First-principles data

When the reaction CH3NH2* → CH3* + NH2* on Si/Ti-terminated C54-TiSi2(131) (axes a < b < c) is calculated with rev-vdW-DF2, the C–N distance in the transition state, breaking bond is 2.02 Å, the modulus of the imaginary harmonic frequency of the transition structure on a rigid slab is 495 cm⁻¹, the net charge on the adsorbate at the saddle point (Bader partitioning) is -0.37 e and the ΔE_ZPE‡ for the forward reaction is -0.16 eV.